Calculated properties

We ran a hydrogen-like model (on r²SCAN+rVV10's band mass) on a Be dopant on a B site (Be_B) in BPSe4 [I-4] (remark: a hydrogen-like estimate) and found that its dopant acceptor level above the valence-band top is 0.08 eV and its defect's deepest level, from the nearer band edge is 0.08 eV.
We ran r²SCAN, against HSE06's band edges on a Li dopant on a Be site (Li_Be) in ZnBeS2 [I-42d] and found that its dopant acceptor level above the valence-band top is 0.49 eV and its defect's deepest level, from the nearer band edge is 0.49 eV.
We ran r²SCAN, against HSE06's band edges on Na on Sr's site in SrHgO2 [R-3m] and found that its dopant acceptor level above the valence-band top is 0.85 eV and its defect's deepest level, from the nearer band edge is 0.85 eV.
We ran r²SCAN, against HSE06's band edges on a Li dopant on a Mg site (Li_Mg) in Mg15Os6As2H36 [Imm2] and found that its dopant acceptor level above the valence-band top is 0.92 eV and its defect's deepest level, from the nearer band edge is 0.92 eV.